Calculated properties

Within r²SCAN, O at the Σ19 (116)[1-10] symmetric tilt grain boundary in bcc W (interstitial, 1.62 solute atoms per nm²) is found to have a minimum O-W distance of 2.02 Å, an O solute Bader net charge of -1.27 e and an expansion normal to the boundary relative to the clean boundary of 0.12 Å.